Crystal  Symmetry  Case  Method  Remark  ω_max(Γ) [cm⁻¹]
GaScN₂  R3m  -  PET-OMat-S (machine-learned potential)  without LO-TO splitting  622
LiH₂OCl  Cmcm  biaxial ε∥ = +0.75%, (100) plane  DFT-PBE  without LO-TO splitting  3386
KMgScN2  P-4m2  +0.8% uniaxial strain along [001]  PET-OMAD-S+D3(BJ) (machine-learned potential)  without LO-TO splitting  527
WMoS₂Se₂  -  freestanding sheet, +3.2% in-plane biaxial strain  DFT-PBE  without LO-TO splitting  404
Cu₃In₃Sb₂  Pmm2  -  MACE-MPA-0 (machine-learned potential)  without LO-TO splitting  183
Sr₂HfNbO₆  P4/mmm  -  DFT-PBE  without LO-TO splitting  761
CrF2  P21/c  -  DFT (LDA)  without LO-TO splitting  508
BAl₃N₄  Pmm2  -  DFT (r2SCAN)  without LO-TO splitting  914
TaB  Fm3̄m  fixed TaC cell  rev-vdW-DF2  without LO-TO splitting  659
La₂YScO₆  Pm  -  DFT-PBE  without LO-TO splitting  570
WCuAl4  Cmme  -  PET-MAD-S 1.6 (machine-learned potential)  without LO-TO splitting  362
NaLuSe₂  R3̄m  -  DFT (r2SCAN)  without LO-TO splitting  190